We ran GGA-PBEsol on Cs2SrCdBr6 (#225) and found that its mean atomic volume is 36.7 Å³ per atom. We ran optPBE-vdW on ZrSe5 (#63) (-0.8% uniaxial strain along [001]) (remark: doubtful) and found that its frequency of the lowest Γ-point optical mode (negative values denote imaginary frequencies) is 17.92 1/cm. When Ga2Si2O7 (#12) is calculated with HSE, the D_calc is 4.473 g/cm^3, the mean distance to the closest neighbouring atom is 1.673 angstrom, the lattice constant a is 6.262 angstrom, the unit-cell edge length b is 8.087 angstrom, the unit-cell parameter c is 4.669 angstrom and the angle between the a and c axes of the conventional cell is 105.0 °. When ZrTiSi (#189) is calculated with r²SCAN, the N(E) within ~0.2 eV of EF is 0.580 states/eV per atom. We ran r²SCAN on AlSiP (#160) (+2.25% biaxial strain in the (11-20) plane) and found that its relative change in the (11-20) interplanar spacing is -1.119 %. When RuMo2Al (#40) is calculated with WC (remark: doubtful: it includes the strain energy of another functional's geometry), the ΔHf is -0.19 eV atom⁻¹. When Zn3HgW2O8 (#1) (-2.4% uniaxial strain along [001]) is calculated with r²SCAN, the static dielectric constant ε0 is 19.9. We ran LDA on Pb2ZnSnTe4 (#166) (on the lattice of Pb2CdSnTe4) and found that its N(E) within ~0.2 eV of EF is 0.083 states/eV per atom. When Co2NiSi3 (#12) is calculated with PET-OMat-S (machine-learned potential) (remark: without LO-TO splitting), the highest Γ-point phonon frequency is 408 1/cm. We ran r²SCAN on RbAgHfF6 (#149) and found that its ΔHf is -3.21 eV atom⁻¹. When BaZnAlSi2 (#119) is calculated with r²SCAN, the ρλ product along [001] is 21.32 10⁻¹⁶ Ω m². When CsAuF6 (#148) is calculated with SevenNet-l3i5 (machine-learned potential), the mean atomic volume is 19.3 Å³ per atom.